First-principles data

crystal, space group, case, theory, remark, top zone-centre optical mode [cm⁻¹]
CrVO4-type gallium phosphate, -, -, r²SCAN, without LO-TO splitting, 1172
Ti3Nb2Zn, Cmmm, -, GGA-PBEsol, without LO-TO splitting, 244
Cu₂CdSiSSe₃, Cm, -0.8% uniaxial strain along [100], GGA-PBEsol, without LO-TO splitting, 457
PtPb₂, Fm3̄m, on the lattice of PtIn2, PET-MAD-S 1.6 (machine-learned potential), without LO-TO splitting, 151
NaBi2TaO6, R3, -1.5% biaxial strain in the (10-10) plane, r²SCAN, without LO-TO splitting, 734
ordered HgS₀.₂₅Se₀.₂₅Te₀.₅, I4̄2m, +1.2% uniaxial strain along [110], r²SCAN, without LO-TO splitting, 226
D022 tantalum trialuminide, -, -, GGA-PBEsol, without LO-TO splitting, 360
LiCa₂AsO, P4/mmm, -, MACE-MPA-0 (machine-learned potential), without LO-TO splitting, 445
Zr5C2N3, P-6m2, -, PET-OMat-S (machine-learned potential), without LO-TO splitting, 552
LiBaBi, P-6m2, -, GGA-PBEsol, without LO-TO splitting, 337
LaRhZnGe2, I-4m2, -, GGA-PBEsol, without LO-TO splitting, 220
TiNbGaAl, Pmmm, -, vdW-DF3-opt2, without LO-TO splitting, 325
ZnMoF6, R-3, -, SevenNet-0 (machine-learned potential), without LO-TO splitting, 588
GaBr (gallium(I) bromide), C2/m, on the lattice of GaCl, LDA, "doubtful: differences from other cells or methods may come from unequal k-meshes, smearings or other settings; without LO-TO splitting", 339
VMnGa, I4mm, -, MACE-MPA-0 (machine-learned potential), without LO-TO splitting, 273
ordered LiIn₀.₅Ga₀.₅Te₂, I4̄, -, r²SCAN, without LO-TO splitting, 322